DFT results

With DD-RSH-CAM, we obtain for delafossite CuAlO2 [R-3m, rhombohedral] a computed widest gap near the Fermi level of 4.428 eV and a computed gap between filled and empty levels of 4.428 eV.
With HSE06, we obtain for Cd at the Zn position in ScPd2Zn3 [P6/mmm, hexagonal] (1 in 18) a density of states within about 0.4 eV of the Fermi level of 0.453 states/eV per atom.
With r²SCAN+rVV10, we obtain for a neutral Sb interstitial in Bi2InSb3Te9 [P3m1] (45-atom cell, from the pure elements) (remark: doubtful: a label or description may not fit the structure that was computed) a defect formation energy of 1.55 eV.
With PBEsol, we obtain for the (11-20) surface of SrZn3 [R-3m] (4.3 Å film) a surface energy of 0.87 J/m².
Calculations on the PtPdNi2 (11-20) surface [R-3m, rhombohedral] (5.3 Å film) with HSE06 (remark: doubtful) yield a work function of 4.46 eV.
With PBEsol, we obtain for the Ba4Ag2N (010) surface [P21/m, monoclinic] (3.8 Å film) (remark: doubtful: the cells may differ in a second way, such as a distortion that only some of them made, so their differences needn't come from the stated change) a surface energy of 0.37 J/m².
With PBEsol, we obtain for Ge at the As position in ordered Ba0.5Ca0.5As [P-6m2, hexagonal] (1 in 16) (remark: doubtful: the moment doesn't fit the electron count, so bands are partly filled on this k-mesh) a computed gap between filled and empty levels of 0.000 eV.
With PBEsol, we obtain for a neutral Ir-on-Ti antisite in TiIrO4 [Pmn21] (48-atom cell) a density of states within about 0.4 eV of the Fermi level of 0.326 states/eV per atom.
Calculations on the V3PtN (100) surface [C2/m, monoclinic] (4.4 Å film) with r²SCAN+SOC yield a density of states within about 0.2 eV of the Fermi level of 0.872 states/eV per atom.
Calculations on Ba7BiSb2O2 [I4/mmm, tetragonal] with PBEsol yield a density of states within about 0.4 eV of the Fermi level of 0.484 states/eV per atom.
With LDA, we obtain for the (010) surface of Y2IrNi [Amm2] (7.7 Å film) a computed band gap of 0.00 eV.
Calculations on a film, in (100) orientation, of Ca2Pd2Cu (about 7 Å thick (on the ordered crystal's own axes), with Ba for the outermost Ca) with HSE06 yield a computed band gap of 0.00 eV.